Computed values

Formula, Symmetry, Theory, E_onset (α = 10 μm⁻¹) [eV], R at 589 nm [%], n at 589 nm, Optical extinction coefficient at a wavelength of 589 nm, n at 193 nm, Optical extinction coefficient at a wavelength of 193 nm, experiment
rhombohedral KNbO3, R3m, MS0, 4.026, 15.43, 2.294, 0.000, 0.856, 1.157, KNbO3 (Amm2): refractive index = 2.3
Mg2ZnAs2, P3m1, HSEsol, 2.327, 35.93, 3.984, 0.181, 1.230, 2.654, -
rhombohedral RbCN, R3m, PBEsol, 5.759, 6.565, 1.689, 0.000, 2.212, 0.310, -
monoclinic Ba2CPNBr2, Cm, HSE06, 3.805, 11.61, 2.034, 0.000, 2.050, 0.553, -
AuO, C2/m, sX-LDA, 1.434, 22.26, 2.514, 0.766, 2.443, 1.369, -
Be4IrAl, F-43m, LDA, 1.517, 45.34, 4.746, 1.310, 2.500, 2.740, -
La2S3, P21/m, TPSSh, 3.120, 24.32, 2.945, 0.049, 2.426, 1.984, La2S3 (phase not stated): refractive index = 2.85 (at 589 nm)